DFT results

Within PET-OMAD-S (machine-learned potential), BeCd3S2Se2 [P3m1] (+0.5% biaxial strain in the (11-20) plane) is found to have an energy relative to the unstrained structure of 0.321 meV atom⁻¹ and an average of the two in-plane principal stresses (tension taken as positive) of 0.449 GPa.